Calculated properties

Task: estimate the transition-state theory on r²SCAN+rVV10 result for bis(cyclopentadienyl)dihydridomolybdenum adsorbed on a full inhibitor layer of bis(dimethylamino)dimethylsilane (bound by SiMe2(NMe2)2 → SiC4H12N* + C2H6N*; 1.3 per nm²) on clean W(110) (surface cell area 1.48 nm², p = 10 Pa) (remark: not checked against measurements; with estimated vibrations).
Answer: log10 θ_mol,eq (fractional, non-reactive) at 250 °C -7.3

Q: What does transition-state theory on rev-vdW-DF2//r²SCAN+rVV10 give for bis(ethylcyclopentadienyl)ruthenium adsorbed on a full inhibitor layer of (tert-butyl)(dimethylamino)dimethylsilane (bound by SiMe2(tBu)(NMe2) + H* → SiC6H15* + C2H7N; 0.7 per nm²) on SiOCH, modeled as methylated amorphous SiO₂ with 2.8 Si-CH₃ and 1.4 OH per nm² (surface cell area 1.45 nm², p = 10 Pa) (remark: not checked against measurements; one patch of a glass that a learned potential made; the slab may have a lower form; with estimated vibrations)?
A: The log10 θ_mol,eq (fractional, non-reactive) at 250 °C is -7.9.